Computed values

According to r²SCAN, a Zn atom (bonded to 4 O; 3.15 Å from the defect) at an O vacancy (charge +2; the missing O was bonded to 2 In and 2 Zn; nearest metals In at 2.4 Å, Zn at 2.4 Å, In at 2.4 Å, Zn at 2.5 Å and Zn at 3.2 Å) in amorphous InGaZnO4 quenched at 270 K/ps (remark: not checked against measurements; a learned potential made the glass; without the cell's charged background, about 0.2 eV higher per unit of positive charge; with the core hole its sign may differ) has an initial-state Zn 1s binding energy relative to the average for zinc in the defect-free film of 0.23 eV and an initial-state chemical shift of the Zn 1s XPS binding energy from the same atom's defect-free value of 0.22 eV.